In3MgN4 (111) [#215] | r2SCAN | specific surface energy: 1.55 J/m2
Ni3Si2 [Cmcm], (130) surface, no spin | r2SCAN | specific surface energy: 1.53 J/m2
Be7B3 (111) [#229] | r2SCAN | specific surface energy: 1.07 J/m2
NiPd3O8 [C2/m], (20-1) surface, no spin | r2SCAN | specific surface energy: 1.60 J/m2
AlCr4B4 (010) [#71], non-spin-polarized | PBEsol | specific surface energy: 2.77 J/m2
BaCuSbF [P4/nmm], (100) surface | r2SCAN+rVV10 | specific surface energy: 0.73 J/m2
VO(OH) [R3m], (0001) surface | r2SCAN+rVV10 (remark: may be polar) | specific surface energy: 0.63 J/m2
Rh6Sn5Bi [P-6], (0001) surface, another cut | r2SCAN | specific surface energy: 1.03 J/m2
MoRb3N3 (001) [#12] | r2SCAN | specific surface energy: 0.44 J/m2
Mo2W3Mg5Sr10O30 (118) [#87] | r2SCAN | specific surface energy: 1.32 J/m2
Sr3Li5Si4 (10-10) [#174] | r2SCAN+rVV10 | specific surface energy: 0.28 J/m2
AlCaSi (101) [#62] | r2SCAN | specific surface energy: 0.65 J/m2
SnRu4Sc3 (310) [#229] | r2SCAN | specific surface energy: 2.18 J/m2
SbOF (201) [#19] | r2SCAN+D4 | specific surface energy: 0.24 J/m2
TeSe5 (001) [#1] | r2SCAN+rVV10 | specific surface energy: 0.19 J/m2
SnGeSeS (011) [#26] | r2SCAN+rVV10 | specific surface energy: 0.38 J/m2
Pt3Ni3Co2Fe (310) [#44] | r2SCAN | specific surface energy: 1.91 J/m2
SnCa2O4 (010) [#55] | r2SCAN | specific surface energy: 1.44 J/m2
Ga2LiCsS2Cl4 (100) [#1] | r2SCAN | specific surface energy: 0.13 J/m2
Sn4Fe6Tb (02-21) [#166] | r2SCAN | specific surface energy: 1.01 J/m2
ReAlSi [I4mm], (001) surface | r2SCAN (remark: may be polar) | specific surface energy: 2.53 J/m2
Zn3CaO4 (110) [#31] | r2SCAN | specific surface energy: 0.81 J/m2
KIn3Cl6 [Pmc21], (111) surface | r2SCAN+rVV10 (remark: perhaps lowered by a distortion) | specific surface energy: 0.07 J/m2
Zn2AgTlAs2Se4S2 (110) [#23] | r2SCAN (remark: may be polar) | specific surface energy: 0.41 J/m2
UB12 [Fm-3m], (311) surface | r2SCAN | specific surface energy: 3.14 J/m2
Ga2GeS [I-42d], (211) surface | r2SCAN | specific surface energy: 0.70 J/m2
SnCa3Te4 (100) [#221] | r2SCAN+rVV10 | specific surface energy: 0.43 J/m2
CuRhSi (013) [#62] | r2SCAN | specific surface energy: 1.46 J/m2
MoB2O6 (100) [#5] | r2SCAN | specific surface energy: 0.09 J/m2
BaCu3AuTe2 [P21/m], (10-3) surface | r2SCAN | specific surface energy: 0.45 J/m2
Ni2Be2P [P3m1], (0001) surface, no spin | r2SCAN | specific surface energy: 1.71 J/m2
Zr5Te4 [I4/m], (110) surface | r2SCAN | specific surface energy: 0.49 J/m2